Computed values

Q: What does transition-state theory on optB88-vdW//r²SCAN+rVV10 (no better than guessing on published processes) give for the initial uptake of tricarbonyl(trimethylenemethane)ruthenium after the inhibitor trimethoxy(propyl)silane (100 Pa; a layer with a one-molecule gap in each cell wherever it stays) on bare W(110) surface relative to amorphous SiO2 with 4.1 OH nm⁻² (p_precursor = 10 Pa) (remark: r2SCAN+rVV10 missed its lab check on sticking probabilities; first steps on ideal surfaces, not a film's selectivity; one patch of a glass that a learned potential made; the reference surface relaxed to a lower form; the slab has a lower form; this approach missed its lab check on selectivity)?
A: The log10 of the uptake rate on W(110) over that on SiO2 (150 °C) is 4.6.